scalar-relativistic MP2 gives the N–Re pair (neutral atoms, isolated) (most stable electronic state found within the spin-unrestricted approach) (remark: unlike r2SCAN's) a number of spin-up minus spin-down electrons with the atoms 1.3 Å apart of 2 and a number of spin-up minus spin-down electrons with the atoms 1.4 Å apart of 2.